## Si(111), with one H on each top Si atom, etch step (*Si)SiI3 + HI(g) → *SiH + SiI4(g) (HI breaking the last Si-Si back bond; once the site has reacted with 2 HI), 1.15 nm² cell
RPBE//r2SCAN+rVV10 results
remark: not checked against measurements
adsorption energy E_ads before reaction (negative = exothermic): 0.06 eV
reaction energy from separated reactants to separated products at the most favorable site found: -2.16 eV